## YTaO4 (P-4m2)
GGA-PBEsol results
remark: doubtful
electron effective mass m*: 0.65 m_0

## SnGeSi2O8 (Imm2)
mBJ results
electron effective mass m*: 0.37 m_0

## HgBe3S2Se2 (Pmm2), +2% equibiaxial strain in (010), other strain components zero
r²SCAN results
electron effective mass m*: 0.28 m_0

## Ba2YCu5S6 (C2/m)
GGA-PBEsol results
electron effective mass m*: 0.52 m_0

## Sb2O5 (P2_1/c)
SCAN results
electron effective mass m*: 0.24 m_0

## LiBiO3 (R-3c), cell parameters taken from LiNbO3
GGA-PBEsol results
electron effective mass m*: 0.57 m_0

## B5AlN6 (R3)
LDA results
electron effective mass m*: 0.44 m_0

## HfGeSi4N8 (Pm)
r²SCAN results
remark: doubtful
electron effective mass m*: 0.67 m_0

## Ge5SnN8 (Pm)
revPBE results
electron effective mass m*: 0.19 m_0

## CdZn5S6 (P3m1)
GLLB-SC results
electron effective mass m*: 0.20 m_0

## TiOF2 (P4/mmm), at 4.5 GPa
GGA-PBE results
remark: doubtful
electron effective mass m*: 1.42 m_0

## Y2O3 (P-421c), +0.8% biaxial strain in the (110) plane
TPSS results
electron effective mass m*: 0.51 m_0

## Pb2ZrTiO6 (R3m)
r²SCAN results
electron effective mass m*: 1.29 m_0

## Pb3SnTi2O9 (Cm), +1% strain applied along the [010] axis
LDA+U results
remark: doubtful: the cell may not be fully relaxed
electron effective mass m*: 0.43 m_0

## HfSiC2 (P3m1)
GLLB-SC results
electron effective mass m*: 0.69 m_0

## WMoS4 (Pm), -0.5% biaxial strain in the (001) plane
GFN1-xTB (tight binding) results
remark: doubtful
electron effective mass m*: 0.85 m_0

## Sr2HfTiO6 (Pmm2)
GGA-PBE results
electron effective mass m*: 1.80 m_0

## CrI2 (P2_1)
PBE+D3(BJ) results
remark: doubtful: the gap is so narrow that the bands may be inverted
electron effective mass m*: 0.85 m_0

## Zr3TiS8, sheet, on the lattice of HfZr3S8
GGA-PBE results
electron effective mass m*: 0.59 m_0

## PbS, sheet
r²SCAN results
electron effective mass m*: 0.17 m_0

## GeTi2O6 (C2)
GGA-PBEsol results
remark: doubtful
electron effective mass m*: 1.84 m_0

## 2H-SiC (P6_3mc)
GGA-PBEsol results
electron effective mass m*: 0.35 m_0
expt.: SiC (α, P63mc): electron mass = 0.6 m_e (averaged effective mass)

## AuSi2N3 (Cmc2_1), -1.2% equibiaxial strain in (100)
r²SCAN results
electron effective mass m*: 1.49 m_0

## HfZrO4 (Pc), at a pressure of 8 GPa
GLLB-SC results
electron effective mass m*: 1.57 m_0